formula & symmetry & system & method & remark & result \\
\hline
BaHgO2 & No. 166 & - & HSE06 & - & ion-clamped dielectric constant 3.22; RI 1.80; linear birefringence 0.260; sub-gap reflectivity R 0.081; electronic contribution to the polarizability 9.69 Å³ per formula unit \\
suolunite (Ca2Si2O5(OH)2·H2O) & - & 300 K & r²SCAN & - & κph ∥ a 1.6 W m⁻¹ K⁻¹; b-direction phonon thermal conductivity kph 1.6 W m⁻¹ K⁻¹; lattice thermal conductivity along the c axis 1.6 W m⁻¹ K⁻¹ \\
Cu3Au-type PdCu3 & - & 300 K & r²SCAN & metallic, and in good metals electrons carry most of the heat; the lattice part leaves out scattering by electrons, so may be too high & κel at 300 K from the Wiedemann–Franz relation 270 W m⁻¹ K⁻¹; κph 6.8 W m⁻¹ K⁻¹; kL (no isotope scattering) 6.9 W m⁻¹ K⁻¹; lattice thermal conductivity at a grain size of 100 nm 5.6 W m⁻¹ K⁻¹; lattice thermal diffusivity (D_lat) 2.1 mm²/s; constant-volume heat capacity 3.17 MJ/(m³ K); specific-heat-weighted anharmonic phonon linewidth in percent of frequency 2.0 \\
monoclinic potassium hexabromotellurate & - & - & r2SCAN+rVV10 & - & phonon cutoff frequency 223 cm^-1; maximum ωLO(Γ) 223 cm^-1; average phonon frequency 95 cm^-1; Debye temperature from the mean phonon frequency 183 K; maximum phonon gap 20 cm^-1; zero-point energy 17.8 meV/atom \\
Ba2Pt3O8 & No. 12 & - & r²SCAN & - & maximum polar LO phonon wavenumber 639 cm^-1 \\
BaTaNbS6 & P3 & - & r2SCAN+rVV10 & without LO-TO splitting & highest-frequency Γ mode without LO–TO splitting 406 cm^-1 \\
ilmenite TiSnO3 & - & - & r2SCAN+rVV10 & - & averaged Ti self-IFC 332 N/m; averaged Sn self-IFC 168 N/m; averaged O self-IFC 198 N/m \\
Zn4B6O13 & No. 217 & holes & r2SCAN with spin–orbit coupling & - & Seebeck coefficient (1e+18 cm⁻³ doping, 900 K) 864 uV/K; Seebeck coefficient (1e+19 cm⁻³ doping, 900 K) 665 uV/K; Seebeck coefficient (1e+20 cm⁻³ doping, 900 K) 467 uV/K; Seebeck coefficient (1e+21 cm⁻³ doping, 900 K) 267 uV/K \\
RbNa2Au3As2 & No. 166 & 300 K & r2SCAN+rVV10 & - & frequency below which phonons contribute 50% of κL in 100 nm grains 29 cm^-1; frequency below which phonons contribute 90% of κL in 100 nm grains 97 cm^-1 \\
NiAs-type chromium monotelluride & No. 194 & - & r²SCAN & - & single-axis rms displacement u_rms (Cr, 0 K) 0.051 Å; single-axis rms displacement u_rms (Te, 0 K) 0.040 Å \\
Zr3Al4C6 & No. 166 & - & r²SCAN & - & mean CLTE (100 K) 2.0 ppm/°C; mean CLTE (200 K) 4.4 ppm/°C; mean CLTE (300 K) 5.9 ppm/°C; mean CLTE (400 K) 6.7 ppm/°C; mean CLTE (500 K) 7.2 ppm/°C; mean CLTE (700 K) 7.7 ppm/°C \\
CuAuS4 & No. 13 & - & r²SCAN & may be too low, without LO-TO splitting & phonon cutoff frequency 465 cm^-1 \\